Simulation summary

With PBEsol, we obtain for a neutral H interstitial in ζ-V2O5 in C2/m (42-atom cell) (remark: doubtful) a net spin moment of the cell of 0.324 μB and a largest spin moment on one atom of 0.067 μB.
With HISS, we obtain for a (100)-oriented film of MgHf2Ni2 (about 7 Å thick, orientation given in the ordered crystal's axes, with scandium in place of the outermost hafnium) a calculated band gap of 0.0 eV.